Formula	Space group	Case	Method	Largest shift of a host atom [Å]
ordered Hf₀.₇₅Zr₀.₂₅O₂	No. 121	neutral interstitial Hf, 24-atom cell	GGA-PBEsol	0.280